DFT results

## BaSbS3 (space group P21/c), gap: G0W0, wavelength: 589, thickness: 500
an independent-particle absorption spectrum (r2SCAN, shifted to G0W0's gap) results
computed absorption onset relative to the band gap: 0.07 eV
n(589 nm): 2.33
refractive-index anisotropy at 589 nm: 0.069

## MgIn2Br4 (space group Fd-3m)
DFT (r2SCAN) results
maximum phonon frequency ω_max at the Gamma point (no NAC): 278 cm-1
wavenumber of the most intense infrared absorption band: 268 cm-1
strongest IR peak intensity normalized to the sum of all IR intensities: 66 %
maximum IR mode intensity: 747 km/mol per formula unit
volume-normalized sum of all IR mode intensities: 4.47 km/mol per Å³

## TiSn6F16 (space group C2/c)
hybrid DFT (HSE06) results
computed energy band gap: 3.54 eV

## half-Heusler ZrRhBi
hybrid DFT (HSE06) results
computed lowest direct bandgap: 1.73 eV

## RbZn2Sb2 (space group I4/mmm)
DFT (PBEsol) results
ρ(300 K): 37.3 μΩ cm

## Co2Rh2CuB2 (space group Cmmm)
DFT (r2SCAN) results
remark: the magnetic order is undecided
site magnetic moment (max.): 0.93 Bohr magnetons
magnetization: 0.00 T
unsigned degree of spin polarisation at EF: 0.0 %
energy change from FM to the most stable non-FM ordering: -1 meV per magnetic atom

## Bi4Ti3O12 (space group R3)
G0W0 with spin-orbit coupling results
computed energy band gap: 3.93 eV
measured: Bi4Ti3O12 (phase not stated): band gap 3.1 eV

## AlSiCN (space group R3m)
DFT (r2SCAN) results
ρ_calc: 3.24 g/cm3
energy above the convex hull of competing phases: 35 meV/atom
cohesive energy Ec: 6.10 eV/atom